Simulation summary

DFT-r2SCAN predicts that NbCo4Au in F-43m, #216 has a colour CIELAB (L*) of 80, a colour CIELAB (a*) of 3, a colour CIELAB (b*) of -2 and a colour CIELAB (C*) of 3.
DFT-r2SCAN gives Ti3AlC4 in Pm-3m, #221 a colour CIELAB (L*) of 74, a colour CIELAB (a*) of 3, a colour CIELAB (b*) of 0.00 and a colour CIELAB (C*) of 3.
r²SCAN+rVV10 gives TlAgZrTeSeS in P2_1/m, #11 a colour CIELAB (L*) of 70, a colour CIELAB (a*) of -3, a colour CIELAB (b*) of 3 and a colour CIELAB (C*) of 5.
DFT-r2SCAN gives Ir8Cu in I4/mmm a colour CIELAB (L*) of 89, a colour CIELAB (a*) of 0.00, a colour CIELAB (b*) of 1 and a colour CIELAB (C*) of 1.
r²SCAN+rVV10 predicts that In7Bi3 in Cmmm has a colour CIELAB (L*) of 92, a colour CIELAB (a*) of 0.00, a colour CIELAB (b*) of 3 and a colour CIELAB (C*) of 3.
DFT-r2SCAN gives Zn5Al7 in Pmm2 a colour CIELAB (L*) of 93, a colour CIELAB (a*) of -2, a colour CIELAB (b*) of -3 and a colour CIELAB (C*) of 3.
r²SCAN+rVV10 gives tetradymite-type Hf2PTe2 a colour CIELAB (L*) of 66, a colour CIELAB (a*) of -2, a colour CIELAB (b*) of -6 and a colour CIELAB (C*) of 6.
DFT-r2SCAN gives Ba3GaGe3 in Imm2 a colour CIELAB (L*) of 70, a colour CIELAB (a*) of -2, a colour CIELAB (b*) of -5 and a colour CIELAB (C*) of 5.
r²SCAN+rVV10 predicts that Eu2PI in R-3m, #166 has a colour CIELAB (L*) of 55, a colour CIELAB (a*) of -1, a colour CIELAB (b*) of -2 and a colour CIELAB (C*) of 2.
DFT-r2SCAN predicts that SrLaGa4 in P6/mmm has a colour CIELAB (L*) of 72, a colour CIELAB (a*) of 5, a colour CIELAB (b*) of -2 and a colour CIELAB (C*) of 5.
DFT-r2SCAN predicts that Zr4CuAg in P4/mmm, #123 has a colour CIELAB (L*) of 80, a colour CIELAB (a*) of 1, a colour CIELAB (b*) of -5 and a colour CIELAB (C*) of 5.
r²SCAN+rVV10 gives Ba2La4Sb3O2 in I4/mmm a colour CIELAB (L*) of 60, a colour CIELAB (a*) of -5, a colour CIELAB (b*) of -10 and a colour CIELAB (C*) of 11.
DFT-r2SCAN predicts that MoPt5Zn4 in P4/mmm, #123 has a colour CIELAB (L*) of 83, a colour CIELAB (a*) of 0.00, a colour CIELAB (b*) of 8 and a colour CIELAB (C*) of 8.
DFT-r2SCAN gives PrPdSb in P6_3/mmc, #194 a colour CIELAB (L*) of 73, a colour CIELAB (a*) of 5, a colour CIELAB (b*) of 8 and a colour CIELAB (C*) of 9.
DFT-r2SCAN gives Hf2ZrRh in P4/mmm, #123 a colour CIELAB (L*) of 82, a colour CIELAB (a*) of -1, a colour CIELAB (b*) of 7 and a colour CIELAB (C*) of 7.
DFT-r2SCAN predicts that Nb2Rh6B in Fm-3m, #225 has a colour CIELAB (L*) of 83, a colour CIELAB (a*) of 0.00, a colour CIELAB (b*) of -3 and a colour CIELAB (C*) of 3.